Computed values

We ran PET-OMat-S (machine-learned potential) on a neutral cesium vacancy in CsRbLi2Se2 in P4mm, tetragonal (relative to the pure elements, supercell of 48 atoms) and found that its formation energy is 1.55 eV.
When a neutral zinc vacancy in LaPd4Zn in Cmmm, orthorhombic (relative to the pure elements, supercell of 36 atoms) is calculated with GGA-PBEsol, the formation energy is 2.38 eV.
When a neutral Si-on-Rh antisite (5-fold site) in MgRh6Si4 in P-6m2 (33-atom cell, from the pure elements) is calculated with PET-OMat-S (machine-learned potential), the formation energy is 1.19 eV.
When a neutral germanium interstitial in Ge5Si2C in Cmm2, orthorhombic (relative to the pure elements, supercell of 32 atoms) is calculated with LDA (remark: doubtful: it includes the strain energy of another functional's geometry), the formation energy is 1.37 eV.
When a neutral sulfur-on-selenium antisite defect (site 5 of 5) in Zn8SSe7 in Cm, monoclinic (relative to the pure elements, supercell of 32 atoms) is calculated with LDA (remark: doubtful: it includes the strain energy of another functional's geometry), the formation energy is -0.30 eV.
When a neutral aluminum vacancy (4-fold site) in Al4Ta2C5 in C2/m, monoclinic (relative to the pure elements, supercell of 33 atoms) is calculated with r²SCAN, the formation energy is 4.58 eV.
When a neutral Y vacancy (site 3 of 3) in Y6TaNbO14 in C2/m (44-atom cell, from the pure elements) is calculated with GGA-PBEsol, the formation energy is 13.48 eV.
When a neutral fluorine vacancy (site 3 of 3) in AgSnF6 in P-1, triclinic (relative to the pure elements, supercell of 32 atoms) is calculated with HSE (remark: doubtful: it includes the strain energy of another functional's geometry), the formation energy is 1.34 eV.
When a neutral nickel vacancy (6-fold site) in AgNi5Te8 in I-4m2, tetragonal (relative to the pure elements, supercell of 28 atoms) is calculated with r²SCAN, the formation energy is 1.38 eV.
When a neutral selenium-on-tin antisite defect in LaSnSe in I4/mmm, tetragonal (relative to the pure elements, supercell of 30 atoms) is calculated with r²SCAN (remark: doubtful), the formation energy is -1.42 eV.
When a neutral strontium vacancy in SrCaNI in R3m, rhombohedral (relative to the pure elements, supercell of 28 atoms) is calculated with r2SCAN+rVV10, the formation energy is 4.68 eV.
We ran r²SCAN on a neutral silicon vacancy (site 6 of 7) in SnGe2Si7 in P1, triclinic (relative to the pure elements, supercell of 30 atoms) (remark: doubtful) and found that its formation energy is 2.33 eV.
We ran r²SCAN on a neutral sulfur interstitial in MgScS2 in R-3m, rhombohedral (relative to the pure elements, supercell of 28 atoms) and found that its formation energy is 1.76 eV.
We ran HSE on a neutral Cu vacancy in KCuF3 in Pm-3m (40-atom cell, from the pure elements) (remark: doubtful: it includes the strain energy of another functional's geometry) and found that its formation energy is 1.49 eV.
We ran HSE on a neutral rhodium-on-cobalt antisite defect in RhCo3Sb12 in R-3, rhombohedral (relative to the pure elements, supercell of 32 atoms) (remark: doubtful: it includes the strain energy of another functional's geometry) and found that its formation energy is -1.67 eV.
We ran HSE06+D3(BJ) on a neutral platinum vacancy (next to 1 S and 5 Se) in SnPt3S3Se5 in Pm, monoclinic (relative to the pure elements, supercell of 24 atoms) (remark: doubtful: it includes the strain energy of another functional's geometry) and found that its formation energy is 4.08 eV.
When a neutral gold vacancy (site 1 of 4) in Au4Ga3Sn3 in P3m1, trigonal (relative to the pure elements, supercell of 40 atoms) is calculated with rVV10 (remark: doubtful: it includes the strain energy of another functional's geometry), the formation energy is -0.22 eV.
We ran HSE on a neutral S vacancy (site 2 of 6) in CdZn5S6 in Cm (24-atom cell, from the pure elements) (remark: doubtful: it includes the strain energy of another functional's geometry) and found that its formation energy is 3.27 eV.
When a neutral silicon vacancy in Sr2CaPt7Si2 in C2/m, monoclinic (relative to the pure elements, supercell of 36 atoms) is calculated with r²SCAN, the formation energy is 1.51 eV.
When a neutral magnesium interstitial in BaMg9Al3 in P-1, triclinic (relative to the pure elements, supercell of 26 atoms) is calculated with r2SCAN-L (remark: doubtful: it includes the strain energy of another functional's geometry), the formation energy is 1.35 eV.
When a neutral magnesium vacancy (next to 2 S and 2 Se) in Mg3Pb3S4Se2 in C2, monoclinic (relative to the pure elements, supercell of 36 atoms) is calculated with GGA-PBEsol, the formation energy is 3.55 eV.
When a neutral cadmium vacancy (site 2 of 3) in Cd3Zn3Se5Te in Cm, monoclinic (relative to the pure elements, supercell of 36 atoms) is calculated with LDA (remark: doubtful: it includes the strain energy of another functional's geometry), the formation energy is 3.18 eV.
We ran WC on a neutral nickel vacancy in perovskite KNiF3 (relative to the pure elements, supercell of 40 atoms) (remark: doubtful: it includes the strain energy of another functional's geometry) and found that its formation energy is 2.06 eV.
We ran r2SCAN+SOC on a neutral hafnium-on-scandium antisite defect in Sc2HfZn6 in P6/mmm, hexagonal (relative to the pure elements, supercell of 27 atoms) and found that its formation energy is 0.44 eV.